Calculated properties

Task: estimate the PBEsol result for BeZn2S3 (space group Imm2, no. 44) (external pressure of 6 GPa).
Answer: ε(0) 8.1

Task: estimate the r2SCAN result for Rb2CaZnF6 (space group Fm-3m) (on the lattice of Rb2CaCdF6).
Answer: ε(0) 11.8

Task: estimate the r2SCAN+D4 result for Ba2CN2Br2 (space group C2/m) (-1% biaxial strain in the (001) plane).
Answer: ε(0) 7.5

Q: What does r2SCAN give for AgBO2 (space group Cc, no. 9)?
A: The ε(0) is 5.8.

Task: estimate the r2SCAN+D3(BJ) result for Sb2SO6 (space group C2/c, no. 15).
Answer: ε(0) 12.4

Q: What does r2SCAN give for CsRbTeF6 (space group P3, no. 143) (ε_biax = -1% in the (0001) plane)?
A: The ε(0) is 7.8.

Task: estimate the PBEsol result for SbPO4 (space group Cmcm, no. 63).
Answer: ε(0) 35.6

Q: What does PBEsol give for BeZn2CdSeTe3 (space group Pm) (at 4 GPa) (remark: doubtful)?
A: The ε(0) is 10.3.

Q: What does r2SCAN give for CaZn7O8 (space group P3m1, no. 156) (ε_biax = +0.75% in the (10-10) plane)?
A: The ε(0) is 9.1.

Task: estimate the PBEsol result for Be2TeO (space group Cm).
Answer: ε(0) 8.8

Q: What does PBEsol give for AgZnPO4 (space group I-4, no. 82) (ε_biax = +1.6% in the (001) plane)?
A: The ε(0) is 7.2.

Q: What does r2SCAN give for ordered Rb0.5Li0.5F (space group Cmcm, no. 63)?
A: The ε(0) is 5.9.

Q: What does r2SCAN give for ordered RbBeBr0.5Cl2.5 (space group Cm, no. 8)?
A: The ε(0) is 5.3.

Task: estimate the r2SCAN result for Mg2Cd4SeS3Te2 (space group P1, no. 1).
Answer: ε(0) 8.9

Q: What does PBEsol give for Ag3VTe4 (space group P-43m) (remark: doubtful)?
A: The ε(0) is 10.6.

Task: estimate the r2SCAN result for Li2AuInCl6 (space group R3, no. 146).
Answer: ε(0) 10.7

Task: estimate the r2SCAN result for ZnIn2HfO6 (space group R3, no. 146) (cell parameters taken from ZnIn2GeO6).
Answer: ε(0) 12.9

Task: estimate the PBEsol result for SrO (space group P63mc, no. 186).
Answer: ε(0) 7.1
In experiments on SrO (Fm-3m), the static permittivity is 13.3 (273 K, at 2 MHz).

Q: What does r2SCAN give for MgCdZn2TeSe3 (space group Cm) (+0.75% shear strain between [010] and [001])?
A: The ε(0) is 9.3.

Q: What does PBEsol give for ordered Mg2Sn0.5Ge0.5O4 (space group F-43m, no. 216)?
A: The ε(0) is 9.4.

Q: What does r2SCAN give for Rb2InScS4 (space group P2/m, no. 10)?
A: The ε(0) is 13.5.

Q: What does PBEsol give for SrH2PbO2Br2 (space group Cm, no. 8)?
A: The ε(0) is 14.3.

Q: What does PBEsol give for Ga2S2Te (space group I41md) (+1.5% biaxial strain in the (110) plane)?
A: The ε(0) is 9.4.

Q: What does LDA give for Cs5AuO2Te (space group P4/mmm) (remark: doubtful)?
A: The ε(0) is 10.6.